Computed values

Formula & Symmetry & Functional & Bulk modulus B0 [GPa] & lab value \\
\hline
HfPt8 & I4/mmm & DFT (PBEsol) & 271 & - \\
hexagonal Nb-Ni-Ag compound NbNiAg & P6_3/mmc, No. 194 & DFT (PBEsol) & 189 & - \\
rhombohedral yttrium indium gallium nitride Y2In2GaN5 & R-3m, No. 166 & DFT (PBEsol) & 178 & - \\
orthorhombic ordered MgS0.4Se0.6 & Imm2, No. 44 & DFT (PBEsol) & 51 & - \\
tetragonal cesium potassium palladium hydride CsKPdH2 & I4mm, No. 107 & DFT (PBEsol) & 13 & - \\
orthorhombic Nb-Ru-Mo compound NbRuMo4 & Cmm2, No. 35 & SevenNet-l3i5 (machine-learned potential) & 247 & - \\
CuTiF6 & Fm-3m & DFT (PBEsol) & 94 & - \\
hexagonal lanthanum rhodium phosphide LaRhP & P6_3/mmc, No. 194 & DFT (PBEsol) & 126 & - \\
cubic Pd-Al-Sn compound Pd2AlSn3 & Pn-3m, No. 224 & PET-OMAD-S (machine-learned potential) & 90 & - \\
rock salt LaAs & Fm-3m, No. 225 & PET-OMAD-S (machine-learned potential) & 79 & bulk modulus 92 GPa \\
tetragonal Co-Pd compound Co4Pd5 & I4/mmm, No. 139 & EAM (force field) & 197 & - \\
rhombohedral magnesium yttrium hafnium oxide MgY2HfO6 & R3, No. 146 & SevenNet-0 (machine-learned potential) & 124 & - \\